Computed values

Compound, Symmetry, Case, Method, Remark, Result
Ga5AlSb6, Pmm2, "neutral interstitial hydrogen atom, 24-atom cell", r2SCAN, -, largest shift of a host atom 0.566 Å
VAlO3, P2_1/m, "(100) slab, 19.6 Å film", PBEsol+U, not the ground state, electron affinity 4.0 eV
HfTi2N2, Immm, "(100) slab, 9.3 Å film", r2SCAN+D3(BJ)-ATM+SOC, doubtful: it includes the strain energy of another functional's geometry, surface energy 3.2 J/m²
Mo3S3SeTe2, Cm, "isolated sheet, 2 layers", r2SCAN+D3(BJ), doubtful, ionization potential 4.1 eV
Ta2WMoN4, P3m1, "neutral tantalum monovacancy (site 2 of 2), 32-atom cell, from the pure elements", GAM, doubtful: it includes the strain energy of another functional's geometry, defect formation energy 0.0 eV
MgPd2As, -, "(001)-cut slab, about 8 Å thick (on the ordered crystal's own axes)", PBEsol, -, computed band gap 0.0 eV
InGa4BP6, Cm, -, PBEsol, -, hole mass (harmonic mean over directions) 0.217 m_e
Li3CuAgO4, Cm, -, MACE-MPA-0 (machine-learned potential), -, bulk modulus 64 GPa
WC-type ZrSe, P-6m2, "neutral H interstitial, 54-atom cell", r2SCAN, -, largest shift of a host atom 0.038 Å
Pd4Ga3Ge, R3, "lithium on the gallium site, 1 in 12", r2SCAN, -, lattice constant a 6.960 Å; lattice constant c 8.457 Å; mean distance from the doped site to its 13 nearest neighbours 2.804 Å; change in volume per atom -0.747 %
ordered Ba0.5Ca1.5Ge, Pmc2_1, -, HSE12+SOC, -, computed band gap 0.9 eV
NbRu3Si2, P4/mmm, "Ta substituting for Nb, 1 in 4", r2SCAN, -, substitution energy -0.1 eV
ZrTi2Pt9, P4/mmm, "Hf substituting for Ti, 1 in 4", PET-OMat-S (machine-learned potential), -, substitution energy -0.9 eV
XA-type Mn2FeAl, -, "(110) slab, 6.0 Å film", r2SCAN, -, computed band gap 0.0 eV
Zn2PN3, Cmc21, "As substituting for N (next to 1 P), 1 in 18", vdW-DF-C09, doubtful: it includes the strain energy of another functional's geometry, substitution energy 4.0 eV
Ni2PTe2, P63/mmc, "sheet, 1 layer", LDA, doubtful, work function 4.5 eV
Ba5Ca, Amm2, -, PBEsol, -, energy of formation 0.0 eV per atom
MnFe2Ni2, P4/mmm, "chromium on the iron site (next to 4 Fe, 4 Mn and 4 Ni), 12.5% Cr", r2SCAN, doubtful, density of states within about 0.4 eV of the Fermi level 0.644 states/eV per atom; spin polarisation near the Fermi level -53.54 %; net spin moment of the cell 36.62 μB; largest spin moment on one atom 3.679 μB
Hf2MoZn2, Cmmm, -, BEEF-vdW, -, density of states within about 0.2 eV of the Fermi level 0.816 states/eV per atom
Zr2Ni7, C2/m, "(001) slab, 17.9 Å film", r2SCAN, -, density of states within about 0.2 eV of the Fermi level 0.952 states/eV per atom
Ta2WN3, P-6m2, "neutral nitrogen monovacancy (next to 3 Ta and 3 W), 24-atom cell, from the pure elements", SevenNet-l3i5 (machine-learned potential), -, defect formation energy 1.9 eV
TiPtS4, I41md, -, mBEEF, -, density of states within about 0.4 eV of the Fermi level 0.409 states/eV per atom
CsRbBr2F2, I4mm, -, r2SCAN+D3(BJ), -, mean electron mass 1.38 electron masses
Ta2Se3, P2_1/m, "(110) slab, 11.9 Å film", GAM, -, density of states within about 0.2 eV of the Fermi level 0.336 states/eV per atom
LiCrSe2, -, "(11-20)-cut slab, about 7 Å thick ({110} on the underlying cubic axes)", PBEsol+DMFT, -, largest lasting moment of a d shell in the paramagnet 3.244 μB; largest instantaneous moment of a d shell 3.461 μB
Sr2PtNSb, P4/mmm, "neutral N vacancy, 30-atom cell, from the pure elements", HSE06, doubtful: it includes the strain energy of another functional's geometry, defect formation energy 2.1 eV
LaPd2Sb2, P4/nmm, "(100) surface, 4.6 Å film", MACE-MPA-0 (machine-learned potential), -, surface energy 0.6 J/m²
Cs2PbF6, P-3m1, "(11-20) surface, 12.8 Å film", HSE06, -, computed smallest direct gap 5.607 eV
Ga2S2Te, C2/m, -, HSE06+D3(BJ), -, density of states within about 0.4 eV of the Fermi level 0.189 states/eV per atom
molybdenum diphosphide (MoP2), Cmc2_1, "indium on the molybdenum site, 12.5% In", HSE06, -, density of states within about 0.4 eV of the Fermi level 0.164 states/eV per atom
Ti5Ru6Zn, Immm, -, OFR2, -, density of states within about 0.4 eV of the Fermi level 0.525 states/eV per atom
Mo2SSe2Te, Pmn2_1, -, DD-RSH-CAM, -, computed widest gap near the Fermi level 0.894 eV; computed gap between filled and empty levels 0.894 eV